Computed values

Q: What does LAK give for PbBi (space group P-6m2, #187)?
A: The average volume per atom is 34.9 Å³ per atom.

Q: What does r2SCAN give for LaLuAl2O6 (space group I-42m) (+1% biaxial strain in the (001) plane)?
A: The average volume per atom is 10.5 Å³ per atom.

Task: estimate the WC result for ordered Hf0.5Zr0.5 (space group P-6m2, #187).
Answer: electronic DOS in a window of about ±0.2 eV centered on the Fermi energy 0.910 states/eV per atom and average electron speed at the Fermi level 3.109 10⁵ m/s

Q: What does PBEsol give for ordered Sn0.125Si0.875C (space group Cm, #8) (-0.5% biaxial strain parallel to (001))?
A: The lattice parameter a is 13.62 Å, the length of lattice vector b is 3.121 Å, the c-axis lattice parameter is 10.42 Å, the density is 3.930 g cm⁻³, the mean distance to the closest neighbouring atom is 1.890 Å and the minimum distance from Sn to its nearest neighbors is 2.079 Å.

Q: What does PBEsol give for ZB InP (uniaxial strain ε = -1% along [110])?
A: The lowest optical-branch frequency at the BZ center (negative for an imaginary mode) is 295.8 cm-1.

Q: What does Stillinger-Weber (force field) give for ordered ZnS0.875Se0.125 (space group Pm, #6) (uniaxial strain ε = +1.5% along [010])?
A: The strain energy is 0.968 meV per atom and the σ_uniaxial (tensile > 0) is 1.057 GPa.

Q: What does PET-OMat-S (machine-learned potential) give for Li2VSe2 (space group Fmm2, #42) (+1% biaxial strain parallel to (001))?
A: The average volume per atom is 20.9 Å³ per atom.

Task: estimate the PBE0@PBE result for LiOH (space group P2_1/m, #11).
Answer: calculated minimum direct band gap 7.327 eV